## ordered WSe0.5Te1.5 [Pm, No. 6], two-dimensional (2D) nanosheet, 2 ML
r²SCAN-L results
theoretical band gap: 0.00 eV

## YScIrNi [F-43m, No. 216]
DFT (PBEsol) results
cell volume per atom: 17.4 A^3/atom

## CsTaI6 [C2/c, No. 15], neutral I-site vacancy (site 1 of 3), 32 atoms per supercell
DFT (PBEsol) results
theoretical largest energy gap near the Fermi level: 0.811 eV
theoretical HOMO-LUMO energy gap ΔEHL: 0.000 eV

## ZrIn2, (001) surface slab, ≈14 Å thick, In → Sn substitution at the outermost In sites
LDA (VWN) results
average DOS within approximately ±0.2 eV of the Fermi level: 0.501 states/eV per atom